Computed values

With DFT (r2SCAN), we obtain for an O atom (bonded to 1 In, 1 Ga and 1 Zn; 2.83 Å from the defect) (the higher in shift of 2 such) at an O vacancy holding two H (charge 0; as two H on metals; the missing O was bonded to 3 In and 1 Ga; nearest metals Ga at 1.9 Å, In at 2.3 Å, In at 2.4 Å, In at 2.8 Å and In at 3.6 Å) in amorphous InGaZnO₄ with a low mass density of 5.53 g cm⁻³ (remark: not checked against measurements; a learned potential made the glass; includes a lasting rearrangement of the glass; with the core hole its sign may differ) an O 1s binding energy shift in the initial-state approximation, relative to the O mean in the pristine film of 0.18 eV and an initial-state O 1s core-level binding energy shift relative to the same atom in the defect-free structure of -0.01 eV.
Calculations on a platinum interstitial in alpha-quartz silica (charge +1, spin 1/2, about C2 symmetry, nucleus: O with 2 Si at 1.63 to 1.64 Å, 2.52 Å from the atom with the most spin, mean of 2 alike) with hybrid DFT (HSE06) yield an integrated p spin density inside the atomic PAW sphere of 0.039 electrons.
With BEEF-vdW on rev-vdW-DF2 geometries, we obtain for an ordered monolayer of the phosphonic acid C4H11O3P (R-PO(OH)2 → RPO3* + H2, R = butyl) on clean Ru(0001) single-crystal surface (packing density 4.54 molecules/nm², 2 per supercell) (remark: not checked against measurements) a monolayer formation energy per molecule from the uncoated substrate and the vapor (negative values favorable) of -1.56 eV and a work function of the unfunctionalized surface of 5.23 eV.
With transition-state theory on optB88-vdW//r2SCAN+rVV10, we obtain for the reaction O-H* + HfCp2Cl2 → O-Hf(C5H5)Cl2* + CpH (HfCp2Cl2 = dichlorobis(cyclopentadienyl)hafnium) at a full inhibitor layer of aniline (bound by aniline + OH* → C6H6N* + H2O; 4.2 per nm²) on amorphous HfO₂ surface with an OH density of 6.7 nm⁻² (A = 1.19 nm², P = 10 Pa) (remark: not checked against measurements; from a constrained structure, not a true saddle; one patch of a glass that a learned potential made; the final products' energy is unknown; with estimated vibrations) a log10 of net reaction events per site per second at 150 °C, disregarding competing reactions of -59.5, a log10 of net reaction events per site per second at 250 °C, disregarding competing reactions of -48.6 and a log10 of net reaction events per site per second at 350 °C, disregarding competing reactions of -41.1.